Within r2SCANh, AsLaS (No. 62) is found to have a magnetic moment of 0.00 μB per atom.
Within r2SCAN+rVV10, CaGeTe$_{2}$ (No. 166) is found to have a magnetic moment of 0.00 μB per atom.
TeSeO4 (Ima2) was studied in HSEsol, where its magnetic moment equals 0.00 μB per atom.
Within r²SCAN, stannite-type CdCu$_{2}$SiTe$_{4}$ is found to have a magnetic moment of 0.00 μB per atom.
YRh(BO3)2 (R32) was studied in r²SCAN, where its magnetic moment equals 0.00 μB per atom.
Within vdW-DF-cx, AlCY (No. 63) is found to have a magnetic moment of 0.00 μB per atom.
Within r²SCAN, tetragonal RuTa is found to have a magnetic moment of 0.00 μB per atom.
Within r²SCAN, As$_{2}$CuInSe$_{6}$ (No. 159) is found to have a magnetic moment of 0.00 μB per atom.
Within r²SCAN, GeO$_{4}$Pt (No. 10) is found to have a magnetic moment of 0.00 μB per atom.
Within r2SCANh, Bi$_{2}$CCa$_{6}$ (No. 225) is found to have a magnetic moment of 0.00 μB per atom.
Within HSE, Be$_{5}$N$_{6}$Si$_{2}$ (No. 8) is found to have a magnetic moment of 0.00 μB per atom.
Within r²SCAN, AlCoO$_{3}$ (No. 161) is found to have a magnetic moment of 0.00 μB per atom.
AlGeTi (No. 65) was studied in r²SCAN, where its magnetic moment equals 0.00 μB per atom.
Within HSE06+D3, Sb2OSeS (P21/m) is found to have a magnetic moment of 0.00 μB per atom.
Within HSEsol, Ag$_{3}$As$_{6}$Ge$_{2}$Sn$_{3}$ (No. 217) is found to have a magnetic moment of 0.00 μB per atom.
Within r2SCAN+U, Cu6TiGeTa6O22 (R-3) is found to have a magnetic moment of 0.00 μB per atom.